Simulation summary

r²SCAN+U+rVV10 run on monoclinic PdFeBr7 (Pc, No. 7) finished: net moment = 0.00 μB/atom
r²SCAN run on trigonal Al2Cr3VC2 (P3m1, No. 156) finished: electrons per atom (filled shells, C 2p) = 3.2, band centre from the Fermi level (filled shells, C 2p) = -4.89 eV